DFT results

The (0 0 1) surface plane of MnP-type platinum silicide (11.8 Å film) was studied in PBEsol, where its DOS within ~0.2 eV of E_F equals 0.275 states/eV per atom.
The (0001) surface plane of hcp ruthenium metal in P6_3/mmc, no. 194 (10.7 Å film) was studied in WC, where its DOS within ~0.2 eV of E_F equals 1.185 states/eV per atom.
Within r²SCAN+SOC, the (001) surface of tetragonal WSi2 in I4/mmm (11.7 Å film) is found to have a DOS within ~0.2 eV of E_F of 0.368 states/eV per atom.
Within PBE, the (101) surface of β-MoGe2 in I4/mmm (12.4 Å film) is found to have a DOS within ~0.2 eV of E_F of 0.536 states/eV per atom.
The (1 1 0) surface plane of orthorhombic Ni2FeMn in Pmmm, no. 47 (6.3 Å film) was studied in optB88-vdW, where its DOS within ~0.2 eV of E_F equals 0.899 states/eV per atom, its DOS spin polarization near E_F equals -64.32 % and its maximum local spin moment equals 3.876 Bohr magnetons.
The (1 1 1) surface plane of fluorite-type cobalt disilicide in Fm-3m, no. 225 (12.2 Å film) was studied in PBEsol, where its DOS within ~0.2 eV of E_F equals 0.510 states/eV per atom.
A thin (100)-oriented layer of BiMgK (about 7 Å thick (on the ordered crystal's own axes), with Hg for the outermost K) was studied in r2SCAN, where its DOS within ~0.2 eV of E_F equals 0.640 states/eV per atom.
Within r2SCAN, the (110) surface of Ru2FePb in Fm-3m (6.6 Å film) is found to have a DOS within ~0.2 eV of E_F of 0.738 states/eV per atom, a DOS spin polarization near E_F of -11.00 % and a maximum local spin moment of 3.358 Bohr magnetons.
orthorhombic Nb2TaCN2 in Imm2, no. 44 was studied in LDA, where its DOS within ~0.2 eV of E_F equals 0.368 states/eV per atom.
Within r2SCAN, monoclinic Ni2Fe5 in C2/m, no. 12 is found to have a DOS within ~0.2 eV of E_F of 0.743 states/eV per atom, a DOS spin polarization near E_F of -65.13 % and a maximum local spin moment of 2.762 Bohr magnetons.
Within PBEsol, the (0 0 1) surface plane of monoclinic Rh3Te4 in C2/m, no. 12 (11.8 Å film) is found to have a DOS within ~0.2 eV of E_F of 0.671 states/eV per atom.
Within PBEsol, a two-dimensional crystal of monoclinic TiHfS2Se2 in P2/m, no. 10 (1 layer) (remark: doubtful) is found to have a DOS within ~0.2 eV of E_F of 0.116 states/eV per atom.
Within r2SCAN, the (10-10) surface plane of hexagonal Hf3As2S3 in P-62m, no. 189 (12.3 Å film) (remark: doubtful) is found to have a DOS within ~0.2 eV of E_F of 0.095 states/eV per atom.
The (1 1 0) surface plane of tetragonal Co4Fe in I4/mmm, no. 139 (3.5 Å film) was studied in revPBE, where its DOS within ~0.2 eV of E_F equals 1.180 states/eV per atom, its DOS spin polarization near E_F equals -74.92 % and its maximum local spin moment equals 2.994 Bohr magnetons.
Within LDA, the (0 1 0) surface plane of orthorhombic NiMnP in Pnma, no. 62 (5.2 Å film) is found to have a DOS within ~0.2 eV of E_F of 0.637 states/eV per atom, a DOS spin polarization near E_F of -10.22 % and a maximum local spin moment of 3.696 Bohr magnetons.
Within PBE, the (1 1 1) surface plane of L12 In3Sc (5.1 Å film) (remark: doubtful) is found to have a DOS within ~0.2 eV of E_F of 0.971 states/eV per atom.